First-principles data

amorphous Si39Sb19Se31Te11 by r2SCAN with HSE06's shift (remark: a learned potential made the glass) → refractive index at 1550 nm 3.289
melt-quenched amorphous silicon lanthanum oxynitride (Si0.86La0.14O0.261N1.113) by r2SCAN with HSE06's shift (remark: a learned potential made the glass) → refractive index at 633 nm 2.035
melt-quenched amorphous hafnium yttrium oxynitride (Hf0.5Y0.5O0.968N0.521) by r2SCAN with HSE06's shift (remark: a learned potential made the glass) → calculated Tauc gap 3.45 eV, refractive index at 633 nm 2.279
melt-quenched amorphous Te0.39Si0.3Se0.16Ge0.15 by r²SCAN (remark: a learned potential made the glass) → static dielectric constant 12.0
melt-quenched amorphous Ti0.59Hf0.25Zr0.1Al0.06Ox by r²SCAN (remark: a learned potential made the glass) → static dielectric constant 26.7
melt-quenched amorphous Si3H2 (1.854 g/cc) by r2SCAN with HSE06's shift (remark: a learned potential made the glass; this method failed a lab check: refractive index) → refractive index at 633 nm 3.195
melt-quenched amorphous In0.69Zn0.15Ga0.08Sn0.08Ox by r2SCAN+rVV10 (remark: a learned potential made the glass) → density 6.611 g/cm³, Young's modulus 106 GPa, mean coordination of the cations 5.38, mean bond length 2.117 Å, formation energy -1.76 eV/atom
melt-quenched amorphous indium gallium tin oxide (Ga/(In+Ga+Sn) = 0.32, Sn/(In+Ga+Sn) = 0.2) by r2SCAN+rVV10 (remark: a learned potential made the glass) → density 6.408 g/cm³, Young's modulus 120 GPa, mean coordination of the cations 5.42, mean bond length 2.069 Å, formation energy -1.85 eV/atom
amorphous In8Ga5Te87 by r2SCAN+rVV10 (remark: a learned potential made the glass) → density 5.731 g/cm³, Young's modulus 21.5 GPa, mean coordination 2.62, mean bond length 2.832 Å, formation energy -0.0183 eV/atom
melt-quenched amorphous lanthanum oxynitride (LaO1.225N0.183) by r²SCAN (remark: a learned potential made the glass) → static dielectric constant 27.2
melt-quenched amorphous Se0.511Te0.219As0.19Ge0.08 by a learned potential → density 4.540 g/cm³, number density 30.95 atoms/nm³, mean coordination 2.375
Al31.3Hf11.6O30.8N26.3 glass by r2SCAN+rVV10 (remark: a learned potential made the glass) → density 5.448 g/cm³, Young's modulus 177 GPa, mean coordination of the cations 4.66, mean bond length 1.946 Å, formation energy -2.41 eV/atom
melt-quenched amorphous Si0.6B0.26Al0.14Ox by r2SCAN+rVV10 (remark: a learned potential made the glass) → density 2.169 g/cm³, Young's modulus 54.4 GPa, mean coordination of the cations 3.75, mean bond length 1.584 Å, formation energy -2.88 eV/atom
melt-quenched amorphous Sn0.7Zn0.25Si0.05Ox by r²SCAN (remark: a learned potential made the glass) → static dielectric constant 13.7
melt-quenched amorphous Hf0.6Ba0.4Ox by r2SCAN+rVV10 (remark: a learned potential made the glass) → density 7.326 g/cm³, Young's modulus 79.7 GPa, mean coordination of the cations 6.27, mean bond length 2.380 Å, formation energy -3.55 eV/atom
amorphous C47Si46H7 at 2.418 g/cm³ by r2SCAN with HSE06's shift (remark: a learned potential made the glass; this method failed a lab check: refractive index) → refractive index at 633 nm 2.692